compound & case & functional & θ_max(Cl–V–N) [degrees] \\
\hline
gaseous VCl3(NHMe)⁻ & triplet, anion of: trichloro(methylamido)vanadium & ωB97X-D3(BJ) & 112 \\